Relaxed structures from a DFT study of an O vacancy near the interface of orthorhombic HfO2(100) on amorphous Al2O3

They can include metastable forms and reference structures, such as a clean host or a free molecule. Learned potentials proposed many of the starting structures, and made any amorphous part.

A periodic cell (Al54Hf50O180, charge -2), relaxed in HSE06:
284
Lattice="11.2608 0 0 0.0512 11.2991 0 0 0 24.4026" pbc="T T T"
O 6.2 1.628 0.108
O 7.111 3.996 0.051
O 3.595 8.182 0.096
O 7.499 8.629 0.078
O 1.397 3.342 0.229
O 4.678 4.48 0.189
O 8.61 6.097 0.178
O 4.476 10.765 0.15
O 10.043 9.991 0.396
O 8.92 2.198 0.468
O 11.114 6.447 0.498
O 1.728 10.874 0.542
Hf 4.1 6.403 1.041
Hf 6.347 11.112 0.959
Hf 1.966 1.546 1.215
Hf 8.842 4.257 1.166
Hf 11.176 8.237 1.335
Hf 1.094 5.037 1.409
Hf 9.822 0.602 1.515
Hf 5.531 3.114 1.456
Hf 7.521 7.201 1.507
Hf 3.112 9.628 1.589
O 3.851 1.96 1.791
O 8.118 10.873 1.961
O 10.608 4.102 2.108
O 5.937 6.07 2.167
O 0.319 1.24 2.383
O 9.413 7.926 2.417
O 2.795 5.59 2.513
O 5 10.217 2.535
O 7.321 3.429 2.566
O 3.972 7.856 2.613
O 6.076 1.222 2.677
O 1.625 3.376 2.82
O 8.349 5.673 2.793
O 10.559 10.24 2.836
O 2.546 0.105 2.876
O 0.362 6.557 3.014
O 7.048 8.522 3.096
O 9.34 1.757 3.194
O 4.902 3.941 3.272
Hf 4.349 0.72 3.666
Hf 2.133 7.525 3.651
Hf 8.772 9.629 3.66
Hf 11.101 2.833 3.755
Hf 6.574 5.133 3.851
Hf 0.969 10.612 3.98
Hf 7.538 1.858 4.069
Hf 3.058 4.116 4.11
Hf 9.858 6.366 4.058
Hf 5.242 8.685 4.063
O 7.7 11.073 4.628
O 3.234 2.072 4.684
O 9.967 4.315 4.655
O 5.435 6.599 4.684
O 0.816 8.682 4.677
O 0.186 1.278 5.1
O 2.395 5.857 5.12
O 9.144 8.086 5.082
O 4.66 10.441 5.127
O 6.924 3.553 5.185
O 5.811 1.328 5.353
O 1.309 3.551 5.396
O 8.059 5.822 5.366
O 3.566 8.118 5.356
O 10.326 10.311 5.404
O 8.821 2.037 5.818
O 11.007 6.515 5.843
O 6.553 8.848 5.805
O 2.095 11.013 5.762
O 4.324 4.321 5.864
Hf 1.931 1.769 6.319
Hf 6.488 10.878 6.349
Hf 8.722 4.085 6.37
Hf 4.195 6.362 6.353
Hf 10.931 8.591 6.386
Hf 9.98 0.601 6.644
Hf 5.461 2.875 6.715
Hf 0.97 5.138 6.687
Hf 7.704 7.407 6.675
Hf 3.268 9.668 6.713
O 3.758 1.694 7.298
O 10.534 3.972 7.302
O 6.038 6.246 7.255
O 1.522 8.56 7.288
O 8.284 10.78 7.298
O 0.477 1.104 7.71
O 7.24 3.409 7.744
O 2.734 5.659 7.708
O 9.466 7.929 7.757
O 5.051 10.176 7.793
O 6.127 1.153 8.007
O 1.61 3.379 8.022
O 8.411 5.649 7.964
O 3.887 7.932 7.974
O 10.614 10.16 8
O 0.387 6.281 8.45
O 9.385 1.751 8.469
O 4.895 3.957 8.496
O 7.147 8.488 8.457
O 2.694 10.764 8.486
Hf 4.373 0.588 9
Hf 11.066 2.85 8.992
Hf 6.597 5.136 8.972
Hf 2.114 7.366 8.963
Hf 8.82 9.684 9.024
Hf 3.079 4.006 9.326
Hf 9.836 6.368 9.317
Hf 0.828 10.774 9.264
Hf 7.584 1.845 9.374
Hf 5.362 8.551 9.374
O 5.346 6.505 9.822
O 3.194 1.966 9.925
O 0.939 8.771 9.912
O 10.035 4.34 9.986
O 7.689 11.118 9.959
O 2.433 5.728 10.225
O 0.198 1.195 10.278
O 6.988 3.576 10.332
O 9.257 8.097 10.394
O 8.025 5.858 10.517
O 4.723 10.311 10.495
O 3.507 8.043 10.638
O 10.272 10.391 10.594
O 5.718 1.339 10.678
O 1.306 3.47 10.687
O 6.721 8.854 11.014
O 8.849 2.025 11.153
O 4.334 4.237 11.225
O 11.061 6.593 11.175
O 2.1 10.888 11.181
Hf 1.877 1.567 11.477
Hf 8.597 4.141 11.612
Hf 4.081 6.266 11.594
Hf 11.01 8.713 11.61
Hf 6.494 10.822 11.661
Hf 0.795 5.037 11.861
Hf 7.835 7.383 11.93
Hf 9.98 0.611 12.123
Hf 3.381 9.52 12.086
Hf 5.32 2.731 12.168
O 5.879 6.779 12.339
O 10.408 4.095 12.637
O 3.401 1.96 12.728
O 2.351 5.904 12.708
O 8.396 10.636 12.664
O 1.486 8.501 12.768
O 0.404 1.627 12.894
O 7.086 3.383 12.938
O 8.304 5.68 13.073
O 9.639 8.053 13.092
O 11.053 10.305 13.082
O 6.096 0.924 13.168
O 5.19 9.785 13.181
O 3.803 7.688 13.402
O 7.361 8.214 13.81
O 9.406 1.937 13.885
Al 10.935 2.952 13.916
O 1.368 3.855 13.878
Al 5.609 7.751 13.875
O 2.849 10.403 13.879
Al 2.101 7.136 14.016
Al 8.649 9.47 14.032
O 4.399 3.754 14.136
Al 2.876 2.864 14.161
Al 1.182 9.873 14.161
Al 7.899 2.699 14.32
O 0.309 6.337 14.443
Al 7.664 5.691 14.714
Al 10.128 7.314 14.697
Al 6.368 0.315 14.787
O 5.913 6.037 14.788
Al 4.198 9.907 14.974
Al 4.455 5.132 15.185
O 7.749 10.497 15.222
O 2.75 5.792 15.329
O 1.578 8.388 15.268
O 8.088 4.097 15.396
Al 0.974 4.933 15.375
O 9.998 9.005 15.363
O 6.982 1.786 15.455
O 2.3 2.094 15.533
O 5.243 8.477 15.474
O 10.782 3.825 15.571
O 0.761 10.93 15.606
O 8.882 6.566 15.707
O 5.046 11.281 15.775
Al 1.618 0.896 16.498
O 3.228 9.9 16.501
Al 10.97 9.908 16.557
Al 9.355 3.927 16.651
O 4.417 4.856 16.94
Al 2.209 8.601 16.923
Al 8.171 10.243 16.914
Al 6.081 8.099 16.985
Al 7.305 1.966 17.146
O 1.164 5.208 17.2
O 9.047 2.282 17.301
O 7.815 8.576 17.296
O 6.618 6.416 17.419
O 9.764 10.821 17.41
Al 2.91 5.637 17.474
Al 4.324 10.964 17.465
Al 8.528 6.84 17.641
O 7.249 0.274 17.706
O 3.097 7.354 17.749
O 2.771 0.644 17.828
O 0.43 1.337 17.756
O 6.415 3.196 17.845
O 0.726 9.138 17.788
Al 5.908 4.823 17.898
O 5.325 9.386 17.91
O 8.99 5.047 17.962
O 10.292 7.139 18.22
Al 10.03 1.124 18.286
Al 0.209 5.837 18.564
O 5.029 0.302 18.989
Al 1.623 1.083 19.153
O 3.1 5.325 19.294
Al 0.045 8.314 19.285
Al 6.859 0.12 19.42
O 1.217 6.983 19.451
Al 4.992 9.2 19.603
O 1.677 2.842 19.711
O 5.831 4.909 19.662
O 7.966 6.773 19.696
O 10.181 2.141 19.79
O 10.825 4.739 19.772
Al 3.053 7.223 19.756
O 4.988 7.457 19.837
O 3.214 9.174 19.83
O 8.803 0.208 19.896
Al 9.016 5.126 19.947
O 0.521 11.13 19.962
O 9.784 8.866 20.107
Al 3.048 3.862 20.243
O 6.804 1.617 20.346
O 4.441 2.815 20.329
O 8.082 3.696 20.282
Al 6.295 6.431 20.322
O 6.417 10 20.331
Al 4.412 1.064 20.443
Al 0.112 3.216 20.427
O 2.734 0.548 20.488
Al 6.254 3.363 20.493
Al 8.583 1.993 20.62
Al 2.045 10.204 20.747
Al 10.214 10.532 20.655
O 0.817 8.9 20.974
Al 8.882 7.665 21.153
O 9.273 5.95 21.559
O 3.03 7.147 21.772
O 2.519 4.254 21.933
O 4.976 0.288 21.952
O 7.705 8.698 22.01
O 0.249 2.767 22.126
O 6.402 6.24 22.053
Al 6.32 10.261 22.097
O 6.233 3.509 22.286
O 8.723 2.063 22.377
O 0.473 6.309 22.405
Al 0.28 8.062 22.419
O 2.758 10.068 22.413
O 10.237 10.494 22.397
O 5.267 8.871 22.503
Al 2.132 5.87 22.619
O 9.82 7.941 22.838
Al 3.572 8.529 22.797
Al 1.806 2.957 22.971
Al 3.647 0.119 23.134
Al 6.556 7.763 23.09
Al 10.026 5.981 23.299
O 2.722 1.558 23.428
Al 7.318 2.507 23.426
Al 10.164 2.463 23.41
Al 6.026 4.98 23.398
Al 8.815 9.526 23.429
O 7.392 10.834 23.404
O 10.017 4.212 23.78
Al 0.23 10.594 23.83
O 0.807 8.838 23.872
O 11.052 1.054 24.166
O 2.426 5.785 24.328
O 5.863 6.683 24.296

A periodic cell (Al108Hf100O361, charge +2), relaxed in HSE06:
569
Lattice="11.312 11.2991 0 -11.2096 11.2991 0 0 0 24.4026" pbc="T T T"
O -4.129 15.236 0.025
O 7.138 15.231 0.011
O -7.644 8.147 0.097
O 3.604 8.178 0.147
O 7.437 8.738 0.148
O -6.761 10.731 0.079
O 4.532 10.787 0.053
O -4.998 12.857 0.085
O 6.273 12.877 0.088
O 1.403 14.713 0.144
O 1.36 3.399 0.152
O -2.742 6.098 0.166
O -3.899 8.751 0.175
O 4.723 15.763 0.227
O -2.652 17.43 0.159
O -6.53 15.792 0.266
O -1.231 10.1 0.413
O 10.044 10.056 0.371
O -0.212 6.256 0.466
O -9.422 10.96 0.505
O -2.207 13.508 0.532
O -0.138 17.773 0.525
O 1.83 10.966 0.591
O 9.098 13.519 0.551
Hf -4.843 11.005 0.921
Hf 6.478 11.038 0.906
Hf 4.156 17.653 1.037
Hf -2.433 4.249 1.124
Hf 4.123 6.359 1.053
Hf -0.438 8.112 1.051
Hf -9.298 12.941 1.104
Hf 1.947 13.005 1.134
Hf -2.39 15.564 1.126
Hf -0.152 19.639 1.217
Hf 1.114 5.028 1.398
Hf 3.362 9.816 1.396
Hf -5.671 14.289 1.45
Hf 1.098 16.381 1.405
Hf -3.837 7.188 1.491
Hf -8.007 9.685 1.45
Hf 5.583 14.312 1.451
Hf -3.695 18.548 1.52
Hf -1.361 11.936 1.559
Hf 9.93 11.927 1.553
O -7.444 13.118 1.811
O 3.818 13.09 1.806
O -3.111 10.919 1.986
O 8.174 10.94 1.985
O -0.629 15.371 2.093
O 1.596 19.863 2.063
O -0.665 4.212 2.177
O -5.413 6.134 2.228
O 5.815 6.381 2.311
O -1.957 7.925 2.32
O 5.135 10.144 2.403
O -6.17 10.179 2.449
O -1.792 19.221 2.409
O 0.447 1.169 2.477
O 0.483 12.466 2.496
O -3.92 14.725 2.541
O 7.352 14.708 2.531
O 2.838 16.931 2.508
O 2.784 5.645 2.555
O -7.406 7.969 2.715
O 3.514 8.13 2.734
O -5.161 12.513 2.686
O 6.095 12.501 2.687
O 1.678 14.687 2.743
O 1.621 3.4 2.765
O -2.961 5.669 2.777
O 0.423 6.886 2.797
O -0.67 10.201 2.844
O -2.918 16.976 2.768
O -0.636 21.536 2.836
O -4.193 8.514 3.119
O 7.106 8.558 3.147
O -8.595 10.888 3.117
O 2.658 10.87 3.094
O 0.443 17.68 3.115
O -1.828 13.063 3.242
O 9.448 13.091 3.221
O 4.931 15.207 3.218
O -6.316 15.272 3.182
Hf -2.485 9.64 3.658
Hf 8.807 9.64 3.711
Hf -6.856 11.913 3.704
Hf 4.387 11.94 3.713
Hf -0.144 2.888 3.784
Hf -4.702 5.101 3.846
Hf -0.105 14.206 3.768
Hf -4.643 16.421 3.842
Hf 2.167 18.701 3.77
Hf -1.413 6.347 4.002
Hf 2.094 7.328 3.959
Hf 3.103 4.023 4.108
Hf -5.952 8.613 4.089
Hf 5.299 8.568 4.065
Hf -10.427 10.848 4.099
Hf 0.819 10.913 4.097
Hf -3.672 13.138 4.077
Hf 7.593 13.128 4.058
Hf 3.116 15.374 4.098
Hf -1.367 17.645 4.067
O 1.04 8.902 4.583
O -3.544 11.07 4.628
O 7.726 11.084 4.638
O -8.02 13.294 4.615
O 3.217 13.308 4.61
O -1.225 4.373 4.689
O -5.81 6.581 4.705
O 5.4 6.563 4.721
O -1.255 15.625 4.664
O 1.013 20.119 4.653
O -2.017 8.069 4.998
O 0.168 1.284 5.11
O 2.444 5.749 5.14
O 4.679 10.332 5.055
O -6.572 10.36 5.106
O 0.197 12.624 5.135
O 2.471 17.12 5.111
O -2.019 19.386 5.08
O -4.299 14.85 5.165
O 6.978 14.832 5.164
O -3.15 5.825 5.332
O -5.415 12.595 5.348
O 5.827 12.587 5.341
O 1.32 3.518 5.386
O -7.708 8.09 5.361
O 3.563 8.053 5.414
O -0.904 10.346 5.406
O 10.338 10.332 5.402
O 1.363 14.855 5.369
O -3.161 17.123 5.351
O -0.004 6.6 5.615
O -4.646 8.833 5.799
O 6.565 8.812 5.78
O -9.168 11.047 5.833
O 2.101 11.085 5.829
O -2.426 13.333 5.838
O 8.88 13.348 5.809
O -6.873 15.56 5.84
O 4.378 15.582 5.828
O -0.139 17.853 5.807
Hf -0.287 8.616 6.343
Hf -2.549 4.077 6.392
Hf 4.239 6.313 6.444
Hf 6.483 10.848 6.359
Hf -4.766 10.862 6.373
Hf -9.258 13.069 6.395
Hf 1.993 13.104 6.394
Hf -2.504 15.381 6.397
Hf 4.26 17.636 6.39
Hf -0.239 19.9 6.384
Hf 0.961 5.103 6.718
Hf -3.536 7.387 6.693
Hf -8.003 9.652 6.739
Hf 3.243 9.666 6.724
Hf -1.27 11.924 6.719
Hf 9.989 11.912 6.707
Hf -5.724 14.149 6.746
Hf 5.525 14.156 6.734
Hf 1.009 16.429 6.716
Hf -3.467 18.702 6.706
O -5.198 6.226 7.239
O -0.726 3.982 7.296
O 6.072 6.237 7.262
O 1.527 8.55 7.259
O -2.971 10.777 7.299
O 8.28 10.772 7.291
O -7.436 12.997 7.294
O 3.817 13.011 7.29
O -0.676 15.263 7.29
O 1.584 19.846 7.292
O 0.465 1.115 7.71
O 2.723 5.635 7.699
O -1.743 7.917 7.675
O 0.522 12.417 7.722
O 7.299 14.702 7.739
O 2.784 16.946 7.693
O -1.705 19.23 7.747
O -6.205 10.162 7.779
O 5.035 10.171 7.756
O -3.96 14.706 7.757
O 1.608 3.372 8.027
O -2.838 5.646 7.954
O -7.361 7.915 7.971
O 3.885 7.914 7.991
O -0.64 10.157 7.994
O -5.077 12.439 8.014
O 6.177 12.438 8.001
O 1.662 14.68 8.022
O -2.783 16.952 7.959
O -0.592 21.462 7.997
O 0.377 6.283 8.387
O -4.085 8.464 8.445
O 7.156 8.492 8.438
O 0.446 17.561 8.445
O -8.558 10.755 8.492
O 2.696 10.751 8.487
O -1.828 13.049 8.481
O 9.43 13.051 8.466
O -6.314 15.275 8.475
O 4.95 15.261 8.472
Hf -0.189 2.838 9.026
Hf -4.651 5.128 8.989
Hf 2.115 7.356 8.979
Hf -2.429 9.675 9.044
Hf -6.825 11.864 9.031
Hf 4.428 11.87 9.02
Hf -0.137 14.15 9.026
Hf -4.592 16.427 9.004
Hf 2.178 18.652 8.985
Hf 8.831 9.674 9.052
Hf -1.409 6.353 9.329
Hf -10.425 10.759 9.287
Hf 0.83 10.774 9.284
Hf -1.356 17.659 9.342
Hf 3.097 3.986 9.359
Hf -5.878 8.535 9.388
Hf 5.372 8.537 9.39
Hf -3.626 13.131 9.417
Hf 7.629 13.13 9.403
Hf 3.15 15.287 9.352
O -5.903 6.496 9.809
O 5.357 6.498 9.816
O 0.94 8.763 9.894
O -8.016 13.248 9.919
O 3.234 13.247 9.914
O 0.991 20.056 9.907
O -1.22 4.339 9.976
O -3.561 11.106 9.959
O 7.694 11.11 9.957
O -1.182 15.633 9.983
O 2.428 5.721 10.215
O 2.496 17.017 10.22
O 0.203 1.19 10.273
O 0.242 12.497 10.282
O -4.232 14.871 10.346
O 7.043 14.872 10.327
O -1.987 8.084 10.369
O -1.947 19.388 10.393
O -3.223 5.854 10.511
O -6.527 10.297 10.484
O 4.728 10.301 10.475
O -3.176 17.152 10.519
O -7.741 8.03 10.627
O 3.511 8.031 10.633
O -0.986 10.385 10.597
O 10.278 10.385 10.598
O 1.308 3.46 10.695
O -5.486 12.625 10.688
O 5.769 12.631 10.679
O 1.357 14.765 10.692
O -4.512 8.854 10.994
O 6.734 8.851 10.997
O 8.907 13.319 11.143
O -0.183 6.584 11.151
O -9.161 10.879 11.174
O 2.092 10.883 11.17
O -2.366 13.316 11.158
O -6.879 15.526 11.205
O 4.391 15.523 11.201
O -0.14 17.882 11.172
Hf -9.337 12.854 11.496
Hf 1.917 12.858 11.495
Hf -2.666 4.136 11.624
Hf 4.083 6.262 11.6
Hf -0.242 8.71 11.616
Hf -2.617 15.436 11.636
Hf 4.137 17.557 11.598
Hf -0.195 20.008 11.626
Hf -4.766 10.813 11.683
Hf 6.489 10.814 11.675
Hf 0.799 5.029 11.877
Hf -3.415 7.382 11.933
Hf 0.848 16.328 11.883
Hf -3.37 18.682 11.941
Hf -7.88 9.506 12.089
Hf 3.373 9.51 12.086
Hf 10.018 11.904 12.149
Hf -1.241 11.905 12.152
Hf -5.89 14.031 12.19
Hf 5.366 14.027 12.191
O -5.374 6.795 12.317
O 5.88 6.787 12.328
O -0.855 4.089 12.631
O -0.805 15.388 12.638
O 2.363 5.892 12.709
O -2.869 10.631 12.68
O 8.392 10.629 12.668
O -7.806 13.257 12.725
O 3.451 13.256 12.722
O 2.415 17.188 12.711
O 1.489 8.497 12.758
O 1.546 19.798 12.758
O 0.397 1.621 12.899
O 0.445 12.923 12.905
O -4.123 14.678 12.946
O 7.14 14.681 12.935
O -2.955 5.681 13.066
O -1.614 8.055 13.086
O -0.203 10.303 13.082
O -2.909 16.981 13.072
O -1.568 19.354 13.096
O -0.15 21.603 13.084
O -6.062 9.773 13.155
O 5.188 9.781 13.151
O -5.11 12.224 13.187
O 6.15 12.223 13.175
O -7.457 7.683 13.386
O 3.8 7.687 13.39
O -3.892 8.206 13.819
O 7.361 8.21 13.818
O -1.868 1.941 13.887
Al -0.331 2.952 13.92
O 1.367 3.85 13.877
Al -5.653 7.76 13.861
Al 5.601 7.759 13.869
O -8.401 10.403 13.875
O 2.847 10.406 13.869
O -1.821 13.24 13.898
Al -0.287 14.251 13.929
O 1.416 15.142 13.894
Al 2.103 7.133 14.014
Al 8.643 9.472 14.047
Al 2.154 18.433 14.013
Al -2.619 9.473 14.056
O -6.8 15.068 14.104
O 4.456 15.065 14.099
Al 1.181 9.877 14.167
Al -8.324 14.173 14.154
Al 2.935 14.164 14.159
Al 1.24 21.179 14.165
Al -3.328 14.006 14.348
Al 7.941 14.011 14.334
O 0.32 6.335 14.42
O 0.367 17.639 14.42
Al -3.604 5.717 14.705
Al -1.11 7.327 14.689
Al -3.557 17.023 14.711
Al -1.067 18.624 14.704
O -5.355 6.05 14.758
O 5.904 6.06 14.778
Al -4.839 11.632 14.812
Al 6.424 11.632 14.801
Al -7.066 9.913 14.984
Al 4.191 9.921 14.971
Al 4.462 5.134 15.175
O -3.508 10.517 15.248
O 7.756 10.519 15.23
Al 4.508 16.437 15.162
O 2.751 5.787 15.336
O 1.573 8.388 15.262
O 2.8 17.092 15.33
O 1.627 19.692 15.259
O -3.197 4.123 15.394
Al 0.972 4.936 15.374
O -1.263 9.014 15.371
O -3.17 15.425 15.397
Al 1.016 16.241 15.374
O -1.215 20.317 15.371
O -6.023 8.485 15.457
O 5.231 8.494 15.459
O -4.254 13.106 15.497
O 7.006 13.115 15.472
O -8.862 13.395 15.533
O 2.418 13.363 15.53
O -0.487 3.843 15.56
O -10.486 10.941 15.609
O 0.762 10.933 15.614
O -0.452 15.155 15.562
O -2.352 6.566 15.699
O -2.31 17.861 15.711
O -6.21 11.276 15.792
O 5.05 11.281 15.776
O -8.045 9.912 16.506
O 3.204 9.931 16.491
Al -9.537 12.191 16.489
Al 1.741 12.164 16.489
Al -1.916 3.965 16.626
Al -0.295 9.922 16.568
Al -1.885 15.299 16.622
Al -0.238 21.227 16.555
O 4.429 4.854 16.928
Al 2.202 8.613 16.916
Al -3.091 10.269 16.943
Al 8.178 10.262 16.922
O 4.476 16.148 16.915
Al 2.247 19.906 16.917
Al -5.165 8.102 16.953
Al 6.083 8.109 16.961
O -2.213 2.311 17.245
O 1.152 5.225 17.201
Al -3.917 13.284 17.189
Al 7.352 13.277 17.162
O -2.169 13.634 17.234
O 1.203 16.514 17.195
O -3.426 8.587 17.294
O 7.818 8.592 17.29
Al 2.913 5.647 17.442
O -4.629 6.415 17.356
O -1.487 10.869 17.436
O 9.776 10.857 17.423
Al 2.96 16.936 17.438
O -4.594 17.731 17.404
Al -6.928 10.945 17.474
Al 4.34 10.956 17.46
Al -2.731 6.84 17.583
Al -2.693 18.156 17.637
O 0.481 1.38 17.728
O 3.091 7.367 17.741
O 7.32 11.589 17.732
O 0.551 12.674 17.724
O 3.129 18.656 17.739
O 0.711 9.131 17.794
O -3.928 11.597 17.787
O -8.398 11.961 17.846
O 0.761 20.435 17.784
O -5.917 9.372 17.888
O 5.312 9.378 17.888
O 2.858 11.94 17.86
O -4.802 14.49 17.95
O 6.49 14.498 17.924
Al -5.296 16.138 17.895
Al 5.967 16.131 17.862
O -2.293 5.055 17.964
O -2.282 16.359 17.974
Al -1.114 12.528 18.125
Al -1.184 1.193 18.179
O -0.933 18.425 18.241
O -0.996 7.127 18.291
Al 0.219 5.839 18.585
Al 0.263 17.131 18.575
O 5.095 11.548 19.004
O -6.185 11.467 19.066
Al -9.568 12.398 19.148
Al 1.7 12.381 19.161
O 3.098 5.341 19.269
Al 0.064 8.314 19.309
O 3.13 16.632 19.263
Al 0.081 19.613 19.277
Al 6.939 11.4 19.449
O 1.224 6.985 19.471
Al -4.313 11.371 19.503
O 1.251 18.283 19.471
O -3.399 6.776 19.645
Al 4.976 9.227 19.579
Al -6.285 9.251 19.58
O 5.841 16.23 19.624
O -1.133 2.123 19.735
O 1.653 2.852 19.722
Al 3.058 7.233 19.729
O -1.087 13.365 19.728
O 1.697 14.129 19.73
O -5.388 16.243 19.659
O -3.274 18.095 19.711
Al 3.087 18.538 19.712
O -0.458 4.742 19.791
O -6.318 7.494 19.836
O 4.965 7.485 19.85
O -8.068 9.196 19.799
O 3.199 9.188 19.833
O -0.42 16.009 19.75
Al -2.253 5.15 19.924
O -10.739 11.161 19.949
Al -2.223 16.427 19.937
O 0.539 11.141 19.98
O 8.779 11.477 20.023
O -1.464 8.903 20.115
O -1.432 20.177 20.12
Al 3.025 3.889 20.218
O -2.51 11.434 20.161
Al 3.072 15.174 20.208
O -3.177 3.734 20.345
Al -5.059 6.432 20.319
Al 6.267 6.459 20.331
O 6.417 9.964 20.337
O 6.827 12.94 20.328
O -6.798 14.128 20.286
O 4.464 14.123 20.27
O -3.128 14.979 20.312
Al 0.065 3.192 20.388
O -4.811 9.918 20.387
Al -6.796 12.382 20.433
Al 4.479 12.379 20.408
O -4.46 12.913 20.361
Al 0.099 14.47 20.378
Al -4.976 14.67 20.415
Al 6.278 14.676 20.401
O -8.479 11.871 20.514
O 2.801 11.857 20.528
Al 10.212 10.558 20.638
Al -2.664 13.252 20.641
Al 8.604 13.282 20.623
Al -9.221 10.218 20.722
Al -1.029 10.564 20.686
Al 2.042 10.209 20.756
Al -2.516 7.714 20.889
O 0.82 8.9 21.01
O 0.858 20.227 20.955
Al -2.353 18.977 21.12
O -1.957 6.157 21.522
O -1.937 17.282 21.552
O 3.044 7.159 21.8
O 3.078 18.454 21.781
O 2.462 4.31 21.91
O 5.058 11.616 21.93
O 2.545 15.58 21.907
O -4.891 6.24 22.048
O -6.242 11.623 21.962
O 0.187 2.748 22.096
O -3.401 8.598 22.112
O 7.709 8.688 22.051
Al -4.99 10.314 22.11
Al 6.32 10.257 22.08
O 0.234 14.045 22.094
O -4.833 17.553 22.07
O -5.053 14.821 22.247
O 6.186 14.823 22.229
O 0.433 6.437 22.435
O -8.484 10.063 22.396
O 2.758 10.08 22.442
O -0.886 10.365 22.437
O 10.258 10.544 22.39
O 8.717 13.347 22.402
O -2.518 13.361 22.414
O 0.509 17.64 22.43
Al 0.326 19.393 22.391
Al 0.221 8.198 22.505
O -5.953 8.867 22.522
Al 2.079 5.927 22.612
O 5.272 8.883 22.56
Al 2.167 17.187 22.616
Al -7.662 8.523 22.772
Al 3.577 8.53 22.798
Al 1.76 2.982 22.88
Al 1.812 14.275 22.882
O -1.385 19.276 22.89
Al -4.682 7.75 23.092
Al 6.553 7.762 23.113
Al -7.602 11.446 23.105
Al 3.696 11.481 23.053
Al -1.273 6 23.27
O -3.829 10.84 23.347
Al -4.003 13.79 23.324
Al 7.23 13.798 23.294
Al -1.204 17.311 23.277
Al -1.139 2.466 23.403
O -1.35 7.968 23.442
Al 8.83 9.572 23.37
O 7.428 10.857 23.354
O -8.488 12.924 23.389
O 2.763 12.911 23.403
Al -1.069 13.786 23.426
Al -5.19 16.276 23.382
Al 6.056 16.265 23.379
Al -2.453 9.545 23.462
O -1.339 4.221 23.704
O -1.221 15.542 23.771
O 0.865 20.214 23.82
Al 0.312 21.95 23.78
Al 0.302 10.638 23.9
O 0.912 8.884 24.002
O -0.132 1.1 24.198
O -0.079 12.4 24.217
O 2.41 5.845 24.347
O -5.38 6.661 24.305
O 5.885 6.66 24.331
O 2.458 17.118 24.345
